Simulation summary

C on B's site next to a vacancy of N in h-BN [P63/mmc] (at the measured lattice, charge -1, spin 1/2, about C1 symmetry, nucleus: N with 3 B at 1.44 to 1.47 Å, 2.83 Å from the atom with the most spin) was studied in HSE06 hybrid DFT (remark: this charge is never the stable one), where its atomic p spin population ρp (PAW sphere) equals 0.019 electrons.

A zirconium–copper defect pair (Zr_Si–Cu_i) in α-quartz SiO2 [P3_221, no. 154] (charge +2, spin 1/2, about C1 symmetry, nucleus: O with 1 Si at 1.66 Å, 1 Cu at 1.88 Å and 1 Zr at 2.06 Å, 1.88 Å from the atom with the most spin) was studied in HSE06 hybrid DFT, where its atomic p spin population ρp (PAW sphere) equals 0.056 electrons.

A chlorine–fluorine defect pair (Cl_O–F_i) in monoclinic ZrO2 [P2_1/c, no. 14] (charge +1, spin 1/2, on the O site with 3 Zr at a mean 2.09 Å, about C1 symmetry, nucleus: O with 3 Zr at 2.05 to 2.16 Å, 4.6 Å from the atom with the most spin) was studied in HSE06 hybrid DFT (remark: this charge is never the stable one), where its atomic p spin population ρp (PAW sphere) equals 0.031 electrons.

A fluorine–germanium defect pair (F_O–Ge_Al) in sapphire (Al2O3) (charge +1, spin 1/2, about C1 symmetry, nucleus: O with 3 Al at 1.85 to 1.98 Å and 1 Ge at 2.13 Å, 2.13 Å from the atom with the most spin) was studied in HSE06 hybrid DFT (remark: this charge is never the stable one), where its atomic p spin population ρp (PAW sphere) equals 0.069 electrons.

Ti on Hf's site next to interstitial O in HfO2 [Pca21] (charge -1, spin 1/2, about C1 symmetry, nucleus: O with 1 O at 2.02 Å and 3 Hf at 2.06 to 2.35 Å, part of the defect and with the most spin) was studied in HSE06 hybrid DFT (remark: this charge is never the stable one; the electron may be partly the host's own), where its atomic p spin population ρp (PAW sphere) equals 0.468 electrons.

A boron–iron defect pair (B_Ga–Fe_Ga) in GaN (charge 0, spin 5/2, about C1 symmetry, nucleus: N with 3 Ga at 1.95 Å and 1 Fe at 1.96 Å, 1.96 Å from the atom with the most spin) was studied in HSE06 hybrid DFT, where its atomic p spin population ρp (PAW sphere) equals 0.105 electrons.

Al on Ge's site next to F on O's site in α-quartz GeO2 [P3121] (charge -1, spin 1/2, about C1 symmetry, nucleus: O with 2 Ge at 1.73 to 1.76 Å, 3.29 Å from the atom with the most spin) was studied in HSE06 hybrid DFT (remark: this charge is never the stable one), where its atomic p spin population ρp (PAW sphere) equals 0.003 electrons.

Within HSE06 hybrid DFT, substitutional palladium on the silicon site in beta-Si3N4 [P6_3/m, no. 176] (charge +1, spin 1/2, about Cs symmetry, nucleus: N with 2 Si at 1.72 to 1.74 Å and 1 Pd at 1.96 Å, 1.96 Å from the atom with the most spin, mean of 2 alike) is found to have an atomic p spin population ρp (PAW sphere) of 0.118 electrons.

Substitutional chromium on the silicon site in sinoite (Si2N2O) (charge -2, spin 2, about C1 symmetry, nucleus: O with 1 Si at 1.58 Å and 1 Cr at 1.90 Å, 1.9 Å from the atom with the most spin) was studied in HSE06 hybrid DFT, where its atomic p spin population ρp (PAW sphere) equals 0.017 electrons.

Within HSE06 hybrid DFT, a boron–hydrogen defect pair (B_Si–H_i) in hafnon (HfSiO4) (charge +1, spin 1/2, about C1 symmetry, nucleus: O with 1 B at 1.41 Å and 2 Hf at 2.17 to 2.28 Å, 2.44 Å from the atom with the most spin) is found to have an atomic p spin population ρp (PAW sphere) of 0.062 electrons.

An aluminum–hydrogen defect pair (Al_Mg–H_i) in MgO (charge +1, spin 1/2, about Cs symmetry, nucleus: O with 1 H at 1.97 Å and 6 Mg at 2.06 to 2.18 Å, 1.97 Å from the atom with the most spin) was studied in HSE06 hybrid DFT (remark: this charge is never the stable one), where its atomic p spin population ρp (PAW sphere) equals 0.081 electrons.

Within HSE06 hybrid DFT, substitutional cadmium on the titanium site in antiferrodistortive SrTiO3 (charge -1, spin 1/2, about C1 symmetry, nucleus: O with 2 Ti at 2.02 to 2.09 Å, 1 O at 2.24 Å and 2 Sr at 2.64 to 2.80 Å, with the most spin) (remark: this charge is never the stable one; some of the distortion may be the host's own) is found to have an atomic p spin population ρp (PAW sphere) of 0.424 electrons.

Within HSE06 hybrid DFT, a carbon–tantalum defect pair (C_O–Ta_Hf) in ordered Hf0.5Zr0.5O2 [Pc, no. 7] (polar orthorhombic phase, Hf and Zr in alternate (001) planes, charge 0, spin 1/2, on the O site with 2 Hf and 1 Zr at a mean 2.11 Å, about C1 symmetry, nucleus: O with 2 Zr at 2.03 to 2.15 Å and 1 Hf at 2.12 Å, 2.91 Å from the atom with the most spin) (remark: this charge is never the stable one) is found to have an atomic p spin population ρp (PAW sphere) of 0.015 electrons.

Within HSE06 hybrid DFT, Si on Y's site next to Si on Y's site in cubic Y2O3 [Ia-3] (charge +1, spin 1/2, on the Y site with 6 O at a mean 2.28 Å and the Y site with 6 O at a mean 2.28 Å, about C1 symmetry, nucleus: O with 4 Y at 2.22 to 2.39 Å, 2.39 Å from the atom with the most spin) (remark: this charge is never the stable one) is found to have an atomic p spin population ρp (PAW sphere) of 0.014 electrons.

Ge on La's site next to Si on La's site in hexagonal La2O3 [P-3m1] (charge +1, spin 1/2, about C1 symmetry, nucleus: O with 1 Si at 1.67 Å and 2 La at 2.42 to 2.43 Å, 2.77 Å from the atom with the most spin) was studied in HSE06 hybrid DFT (remark: this charge is never the stable one), where its atomic p spin population ρp (PAW sphere) equals 0.030 electrons.

Within HSE06 hybrid DFT, a beryllium–scandium defect pair (Be_Al–Sc_Al) in AlN (charge 0, spin 1/2, about C1 symmetry, nucleus: N with 3 Al at 1.88 to 1.89 Å, with the most spin) is found to have an atomic p spin population ρp (PAW sphere) of 0.491 electrons.